[PBEsol + Boltzmann transport with a constant mean free path] Ag2BaGe2 (I4/mmm, tetragonal), r2SCAN structure (remark: the same calculation in r2SCAN missed its lab check): apparent carrier density from the size of the mean Hall coefficient at 295 K = 21.2 ×10²² cm⁻³, Hall mobility at 295 K per nm of mean free path = 0.194 cm²/(V s)
[ωB97M-V//PBE0-D3(BJ) in PySCF] gas-phase reaction Al(CH3CH(CH2)CH3)Br2 → AlHBr2 + CH3C(CH2)CH3 (remark: this method missed its lab check): reaction enthalpy at 298 K = 117.0 kJ/mol
[r²SCAN + spin-orbit coupling + a Boltzmann size-effect model] B2 OsSi, averaged over orientations, single crystal with fully diffuse surfaces (remark: not checked against measurements; its bulk resistivity comes from a calculation that missed its lab check): thin-film resistivity at 295 K (5 nm thick) = 25.3 μΩ cm, thin-film resistivity at 295 K (10 nm thick) = 17.0 μΩ cm, thin-film resistivity at 295 K (20 nm thick) = 12.2 μΩ cm, thin-film resistivity at 295 K (50 nm thick) = 8.94 μΩ cm
[LC-ωPBE-D3(BJ)/SMD//B3LYP-D4] splitting of the silicon model compound Si(SiH3)F2-SiH3 at the Si-Si bond by HF in water, 3 further explicit waters, etchant at 1 mol/L, associative path (remark: this method missed its lab check): Gibbs energy barrier at 25 °C (largest rise from the reactants or any minimum reached first) = 87.9 kJ/mol, log10 of the Eyring rate per bond in s⁻¹ (25 °C, 1 mol/L of etchant) = -2.6
[RPBE//rev-vdW-DF2] reaction Ti(CH3)2Cp2* → Ti(cyclo[CCHCHCHCH])(CH3)2(Cp)* + H* on Si-terminated TiSi(210) (axes b < c < a): energy of the transition state relative to the gas-phase reactant = 1.59 eV
[r²SCAN ΔSCF on r²SCAN+rVV10 geometries] hydroxylated monoclinic HfO2 (-111) facet with 2.3 terminal OH and 2.3 μ-OH groups per nm², surface O atom (bonded to 3 Hf, and to Hf of the adsorbate; 1.1 Å below the adsorbate-free surface's top heavy atom) beside the adsorbed product of the step O-Hf(C5H5)(NMe2)2* + O3 → O-Hf(C5H5)(NMe2)(NMeCH2-OOOH)* (earlier: HfCp(NMe2)3 binds at O-H and loses NMe2 as HNMe2), coverage 0.76 per nm² (remark: its lab check passed, but had no case like this; the product may have lower forms): core-level O 1s binding energy (from the vacuum level of the adsorbate-free surface, calibrated to one measured line) = 535.15 eV, core-level O 1s binding-energy shift (relative to the substrate's own line) = -0.05 eV, initial-state part of the O 1s shift (relative to the substrate's own line) = -0.02 eV, final-state (screening) part of the O 1s shift (relative to the substrate's own line) = -0.03 eV
[DD-PBE0] N occupying the oxygen site in underdense a-InGaZnO4 (ρ = 5.24 g cm⁻³), at an O site originally bonded to Ga at 1.82 Å, In at 2.15 Å, In at 2.19 Å, Fermi level at the conduction band minimum, against ½N2 and ½O2 (remark: a learned potential made the glass; not checked against measurements, and a related check on crystals missed; a single hole may be bound too weakly; one site in one model): formation energy (charge 0) = 4.82 eV
[r²SCAN with HSE06 band edges] 4H-SiC, W substituting for C (W_{C}), on the 2b site with 4 Si neighbours at a mean 1.88 Å, in the growth that favours it most, with chemical potentials relative to the elements of -0.15 eV for W and -0.2 eV for C (remark: not converged with the cell's size; an unsure finite-size correction; not checked against measurements): formation energy with Fermi level at valence band top (charge +4) = 5.55 eV, formation energy with Fermi level at valence band top (charge +3) = 5.48 eV
[HSE06 (relaxed in HSE06)] Cl_O in amorphous In-Ga-Zn-O (In:Ga:Zn = 5:1:3), at an O site originally bonded to Zn at 1.99 Å, In at 2.08 Å, Zn at 2.12 Å, In at 2.19 Å (remark: a learned potential made the glass; not checked against measurements; one site in one model; may include the glass's own relaxation; includes a lasting rearrangement of the glass): transition level below conduction band (+1/-1) = -1.17 eV
[r²SCAN+rVV10//rev-vdW-DF2] Ir(cyclo-C(CH2)CHCHCHCH)* → Ir* + cyclo-C(CH2)CHCHCHCH* on Ir(211) (remark: the same calculation in rev-vdW-DF2 missed its lab check): activation barrier from the adsorbed reactant = 1.15 eV
[r²SCAN] TaN (P-6m2, hexagonal), WC-type structure, in tension along [0001], other stresses relaxed: distance between the Ta-N neighbours that the load stretches most (at 0% tensile strain) = 2.226 Å, distance between the Ta-N neighbours that the load stretches most (at 1% tensile strain) = 2.233 Å, distance between the Ta-N neighbours that the load stretches most (at 2.5% tensile strain) = 2.244 Å, distance between the Ta-N neighbours that the load stretches most (at 5% tensile strain) = 2.264 Å, distance between the Ta-N neighbours that the load stretches most (at 7.5% tensile strain) = 2.284 Å, distance between the Ta-N neighbours that the load stretches most (at 10% tensile strain) = 2.306 Å
[ωB97M-V//ωB97X-D3(BJ)] vapor-phase conversion of ZnCl2 and Al(CH3)3 into Zn(CH3)Cl and Al(CH3)2Cl by exchange of ligands (remark: not checked against measurements): reaction enthalpy at 298 K = -49.8 kJ/mol, Gibbs energy of reaction at 100 °C and 1 bar = -54.5 kJ/mol, Gibbs energy of reaction at 200 °C and 1 bar = -56.1 kJ/mol, Gibbs energy of reaction at 300 °C and 1 bar = -57.8 kJ/mol, Gibbs energy of reaction at 400 °C and 1 bar = -59.4 kJ/mol
[r²SCAN ΔSCF] diamond cubic Si (Fd-3m, cubic), Se-Ga pair (Se_{Si}–Ga_{Si}), charge +1, atom: Si with 3 Si at 2.35 to 2.36 Å and 1 Se at 2.46 Å, 2.5 Å from the defect (remark: such values missed their lab check; one k-point can split like atoms by about 0.3 eV; the frozen core may make Si's shifts 10 to 20% too large): core-level Si 2p binding-energy shift (relative to the perfect crystal) = 1.16 eV, initial-state part of the Si 2p shift (relative to the perfect crystal) = 1.20 eV, final-state (screening) part of the Si 2p shift (relative to the perfect crystal) = -0.04 eV
[HSE06-D3(BJ)//r²SCAN+rVV10] H-terminated Si(001)-(2×1), reaction SiHCl(g) + H* → SiH2Cl* (insertion in a surface bond) at a surface Ge atom next to Ge, 2.36 nm² cell (remark: not checked against measurements): adsorption energy before reaction (negative if bound) = -1.04 eV, reaction energy (from the separated reactants to the product) = -2.75 eV
[RPBE + transition-state theory with r²SCAN vibrations] the Si vacancy on Si-terminated C54 TiSi2(111), top atoms shifted to the lowest form found in the cut's own cell, with a the shortest axis and c the longest (remark: the same calculation in r2SCAN missed its lab check on pure metals' adatoms; its lowest form is 2 × Si vacancy plus Si adatom; a lower path may exist; a lower form of the defect may exist; the path runs obliquely to this direction): log10 of the defect's own diffusion coefficient in cm²/s at 300 °C (along [-110]) = -9.8, log10 of the surface mass-transport diffusivity δD in cm³/s at 100 °C (along [-110], stoichiometric crystal) = -28.4, log10 of the surface mass-transport diffusivity δD in cm³/s at 300 °C (along [-110], stoichiometric crystal) = -22.1, log10 of the surface mass-transport diffusivity δD in cm³/s at 400 °C (along [-110], stoichiometric crystal) = -20.4
[rev-vdW-DF2//r²SCAN+rVV10] bare tungsten(110), reaction SiMe3Cl → SiC3H9* + Cl* (SiMe3Cl = chlorotrimethylsilane), 1.13 nm² cell (remark: r2SCAN+rVV10 missed its lab check on barriers): activation barrier (from the adsorbed state) = 0.49 eV, transition-state energy (relative to the separated reactants) = -0.17 eV
[r²SCAN] bixbyite In2O3 (Ia-3, cubic), Br substituting for O (Br_{O}), charge +1, atom: O with 4 In at 2.07 to 2.24 Å, 4.4 Å from the defect: Bader charge of O (ground state) = -1.27 e, change in the Bader charge of O (from the perfect crystal) = 0.02 e
[PBEsol on r²SCAN geometries] Co atom dissolved interstitially in amorphous Si3N4, mean over cells' lowest sites (remark: not checked against measurements; a learned potential made the glass; the guest binds to a flaw of the glass in some cells; this method may prefer other sites): transition level above valence band (+1/0) = 1.16 eV, transition level above valence band (0/-1) = 1.86 eV
[RPBE] MgO (Fm-3m, cubic), in shear on (111) along [11-2], other stresses relaxed (remark: past the first instability in r2SCAN): true shear stress (at 21% shear strain) = 17.8 GPa, true shear stress (at 24.5% shear strain) = 19.5 GPa, true shear stress (at 28% shear strain) = 20.8 GPa, true shear stress (at 31.5% shear strain) = 21.8 GPa, true shear stress (at 35% shear strain) = 22.3 GPa, true shear stress (at 38.5% shear strain) = 22.5 GPa
[rev-vdW-DF2] Hf(OiPr)4 adsorbed on bare Mo(110), coverage 0.65 per nm², intact (remark: the same calculation in r2SCAN+rVV10 missed its lab check; counts from the monomer, though the vapour can be largely dimers): adsorption energy (negative if bound) = -3.18 eV
[HSE06 on r²SCAN+rVV10 geometries] polar orthorhombic HfO2 (space group 29) with cation-site Co at 3.12% and compensating O vacancies on 1.56% of the O sublattice, stress-free, one quasi-random Hf31CoO63 cell, uniform polarization reversal through the tetragonal structure: calculated band gap (at the transition state) = 4.74 eV
[r²SCAN+rVV10] GaN (11-20) surface, otherwise clean, reaction H2(g) + C2H5* → H* + C2H6(g) (exchange with a surface group; the molecule's H atom bonds to the surface group's C atom, and the rest of the molecule stays on the surface) at a surface Ga atom, a neighbouring N bears H, 1.14 nm² cell: zero-point correction to the activation barrier (from the adsorbed state) = -0.01 eV, zero-point correction to the transition-state energy (relative to the separated reactants) = 0.08 eV, zero-point correction to the adsorption energy before reaction = 0.09 eV, zero-point correction to the reaction energy (from the separated reactants to the separated products) = 0.19 eV
[r²SCAN+rVV10] GaCl3 on the Ru(0001) surface covered by one monolayer of H occupying fcc threefold hollows, coverage 0.99 per nm², intact: net Bader charge on the adsorbate = -0.25 e, work function change on adsorption = 1.29 eV
[LAK on r²SCAN geometries] amorphous Ga-Zn mixed oxide with a molar Ga-to-Zn ratio of 1:2, Zn atom (bonded to 4 O; 3.34 Å from the defect) at an O vacancy holding one H (charge -1; as H on metal; the missing O was bonded to 2 Ga and 1 Zn; nearest metals Zn at 1.6 Å, Ga at 1.8 Å, Zn at 3.0 Å, Ga at 3.2 Å and Zn at 3.3 Å) (remark: such values missed their lab check; a learned potential made the glass; metals trap two of the electrons, and in HSE06 such forms are almost never as stable as charge +1): quadrupole coupling C_Q of ⁶⁷Zn = -18.4 MHz